Crystal & Symmetry & Method & Optical dielectric constant (real part, 633 nm) & Optical dielectric constant (imaginary part, 633 nm) \\
\hline
Al9Co3Y2 & Cmcm, no. 63 & r2SCAN meta-GGA & 12 & 24 \\
Ag2RhMg8 & C2/m, no. 12 & r2SCAN meta-GGA & -9.5 & 18 \\
GaIrNb & P-62m, no. 189 & r2SCAN meta-GGA & 18 & 30 \\
SnGa4In2 & Cmmm, no. 65 & r2SCAN meta-GGA & -50 & 21 \\
Fe5Si & P4/mmm, no. 123 & r2SCAN meta-GGA & -4.2 & 20 \\
Ir2V3Nb3 & Pmm2, no. 25 & r2SCAN meta-GGA & -5.5 & 40 \\
GaRh2YCa & Imm2, no. 44 & r2SCAN meta-GGA & 0.46 & 13 \\
NbPd6Te & P4/mmm & r2SCAN meta-GGA & 3.6 & 29 \\
Zn2Cu3Ni4 & C2/m, no. 12 & r2SCAN meta-GGA & -6.3 & 17 \\
Ti2Nb2VB6 & Cmmm & r2SCAN meta-GGA & 0.97 & 24 \\
Ca8Au3As2 & Cmmm & r2SCAN meta-GGA & 1.4 & 3.6 \\
Fe4Ta & I4/m, no. 87 & r2SCAN meta-GGA & 5.1 & 23 \\
ZnAu4Pd4 & I4/mmm, no. 139 & r2SCAN meta-GGA & -7.7 & 16 \\
Zn2PtNiZr2Mg2 & P-4m2, no. 115 & r2SCAN meta-GGA & 1.8 & 16 \\
AuCo3Si6 & R-3m, no. 166 & r2SCAN meta-GGA & 2.0 & 11 \\
Ga2Ir4NiMg & P4/mmm, no. 123 & r2SCAN meta-GGA & 3.9 & 23 \\
Ga5Ru6Hf & Cmmm, no. 65 & r2SCAN meta-GGA & 6.3 & 9.3 \\
Sr2Pd6SiP & R-3m & r2SCAN meta-GGA & 2.8 & 15 \\
TiNbMoMn & F-43m & r2SCAN meta-GGA & -6.9 & 30 \\
Al6Zn2Ca & P4/mmm, no. 123 & r2SCAN meta-GGA & -27 & 40 \\
MgNi4Bi & F-43m & r2SCAN meta-GGA & -9.2 & 20 \\
MgIr2Ge & Fm-3m & r2SCAN meta-GGA & 2.2 & 19 \\
Al2Zn2Pd3 & R-3m, no. 166 & r2SCAN meta-GGA & -17 & 12 \\
Zn3IrRh2Zr3 & P-62m, no. 189 & r2SCAN meta-GGA & 3.5 & 16 \\
Ir3Mg2P & R-3m, no. 166 & r2SCAN meta-GGA & -3.3 & 25 \\
InRh2Ba2 & C2/c, no. 15 & r2SCAN meta-GGA & 0.99 & 19 \\
RhIr2B2 & P21/m & r2SCAN meta-GGA & 1.3 & 20 \\
Pd3Pt2In & P21/m & r2SCAN meta-GGA & -12 & 20 \\
Ca4MgTa3N8 & R-3m & r2SCAN meta-GGA & 6.6 & 1.4 \\
ScHf4Al & C2/m & r2SCAN meta-GGA & -3.4 & 21 \\
HfIn2S3 & P2_1/m, no. 11 & r2SCAN+rVV10 & 12 & 11 \\
YLa3O & Pm-3m, no. 221 & r2SCAN+rVV10 & -16 & 20 \\